{"formula": "PdO2", "sg": "P-3m1", "xc": "r2SCAN+rVV10", "mean electron effective mass [electron masses]": 0.81}
{"formula": "C16H12Ca3N2O16", "sg": "P-1", "xc": "r2SCAN+rVV10", "nearest neighbours (O–H) [Å]": 0.98, "nearest neighbours (C–H) [Å]": 1.08, "nearest neighbours (C–O) [Å]": 1.25, "nearest neighbours (C–N) [Å]": 1.33, "nearest neighbours (C–C) [Å]": 1.39, "nearest neighbours (Ca–O) [Å]": 2.27}
{"formula": "Cd1 Na4 P2", "sg": "R-3m", "xc": "r2SCAN + spin-orbit coupling", "valence spin splitting [meV]": 0.00, "valence spin splitting coefficient α [eV Å]": 0.00, "conduction spin splitting [meV]": 0.00, "conduction spin splitting coefficient α [eV Å]": 0.00}
{"formula": "Mg1 P1 Rb1", "sg": "P4/nmm", "xc": "HSE", "calculated band gap [eV]": 2.4}
{"formula": "Ge1 Li2 O6 Rh2", "sg": "C2/m", "xc": "r²SCAN", "mean electron effective mass [electron masses]": 2.40}
{"formula": "N4 Na2 Pu1 U1", "sg": "P2/m", "xc": "r²SCAN", "magnetisation [T]": 0.39}
{"formula": "N4 Nb1 Zr4", "sg": "I4/m", "xc": "r²SCAN", "unscreened plasma energy of free electrons [eV]": 3.61, "least unscreened plasma energy over polarisations [eV]": 2.73, "lowest plasmon [eV]": 15.39, "plasmonic quality −ε1/ε2 at 633 nm": 0.20, "sunlight absorbed by an opaque piece [%]": 38, "daylight through a 10 nm film [%]": 23}
{"formula": "B7 Li5 O14 Rb2", "sg": "Ama2", "xc": "r²SCAN", "bulk over shear modulus": 1.40, "longitudinal sound speed [km/s]": 5.50, "transverse sound speed [km/s]": 3.33, "mean sound speed [km/s]": 3.68, "Debye temperature [K]": 494, "minimum lattice thermal conductivity [W/(m K)]": 1.4}
{"formula": "Cs4 F10 Zn3", "sg": "Cmce", "xc": "r²SCAN", "electron density of states mass [m_e]": 0.48, "effective density of conduction states at 300 K [per cm³]": 8.3e+18, "distance to the next conduction band [eV]": 0.75, "hole mass [m_e]": 38, "hole density of states mass [m_e]": 21, "effective density of valence states at 300 K [per cm³]": 2.5e+21}
{"formula": "GaAl14Si", "sg": "Amm2", "xc": "r²SCAN", "width of hyperbolic range [eV]": 0.00, "mean interband ε2 from 800 to 2500 nm": 114}
{"formula": "B1 O6 Y3", "sg": "Cmc21", "xc": "r2SCAN shifted to the HSE06 gap", "refractive index at 589 nm (along a)": 1.92, "refractive index at 589 nm (along b)": 1.89, "refractive index at 589 nm (along c)": 1.91}
{"formula": "Ge2 Hf1 Nb2 Zr1", "sg": "I4mm", "xc": "r²SCAN", "colour CIELAB (L*)": 79, "colour CIELAB (a*)": -1, "colour CIELAB (b*)": 5, "colour CIELAB (C*)": 5}
{"formula": "Ti3Rh2In3", "sg": "P-62m", "xc": "r²SCAN", "volume [Å³ per atom]": 18}
{"formula": "Ca2(O2)Cl3", "sg": "C2/m", "xc": "r²SCAN", "mean Bader basin volume (Ca) [Å³]": 13.0, "mean Bader basin volume (O) [Å³]": 15.0, "mean Bader basin volume (Cl) [Å³]": 32.5}
{"formula": "NbMoTe4", "sg": "Pm", "xc": "r2SCAN+rVV10", "sizes of spin moments (with spin-orbit coupling, Mo) [μB]": 0.39}
{"formula": "Ag2 Ba1 Pd4", "sg": "I4/mmm", "xc": "r²SCAN", "permittivity at 633 nm (ε1)": 0.81, "permittivity at 633 nm (ε2)": 14}